When orthorhombic LaPtGa2Al [Imm2, no. 44] is calculated with HISS+SOC, the N(E) within ~0.2 eV of EF is 0.361 states/eV per atom.